Simulation summary

Si: the Si(001) surface with 1 B, 2 Cl and 1 H added, structure 1e59b9 | PBEsol | energy change from the start 0.31 eV